compound; symmetry; theory; volume [Å³ per atom]
orthorhombic Sc₃TiZr; Amm2, orthorhombic; r2SCAN meta-GGA; 22.9